Calculated properties

A-type lanthanum oxide, copper-on-lanthanum substitution; r2SCAN; Bader charge of the Cu atom (defect charge -4) -0.19 e